{"formula": "wurtzite zinc monoxide", "case": "missing Zn atom (VZn), charge -1, spin 1/2, about Cs symmetry, nucleus: Zn with 4 O at 1.92 to 2.01 Å, 2.01 Å from the atom with the most spin", "xc": "hybrid DFT (HSE06)", "remark": "the isotropic part lacks core polarization", "smallest-magnitude principal value of the ⁶⁷Zn hyperfine tensor [MHz]": -13.3, "intermediate-magnitude principal value of the ⁶⁷Zn hyperfine tensor [MHz]": -19.3, "⁶⁷Zn principal hyperfine coupling constant (largest in magnitude) [MHz]": -20.4}
{"formula": "InGaZnO4 (indium gallium zinc oxide)", "sg": "P2/m, no. 10", "case": "W–vacancy complex (WIn–VGa), Ga and Zn ordered in rows, charge +1, spin 1/2, on the In site with 6 O at a mean 2.19 Å, about C1 symmetry, nucleus: Zn with 4 O at 1.95 to 2.00 Å, 1.96 Å from the atom with the most spin", "xc": "hybrid DFT (HSE06)", "remark": "not fully relaxed; the isotropic part lacks core polarization", "smallest-magnitude principal value of the ⁶⁷Zn hyperfine tensor [MHz]": -14.7, "intermediate-magnitude principal value of the ⁶⁷Zn hyperfine tensor [MHz]": -18.2, "⁶⁷Zn principal hyperfine coupling constant (largest in magnitude) [MHz]": -22.5}